| Compound | Space group | Case | Functional | Work function Φ [eV] |
|---|---|---|---|---|
| AgCu2 | - | slab cut parallel to the (11-20) plane, ~8 Å thick ({211} of the parent cubic lattice) | HISS | 4.27 |
| AgAu2BaGa | No. 119 | (100) slab, 8.9 Å thick layer | r²SCAN+SOC | 3.44 |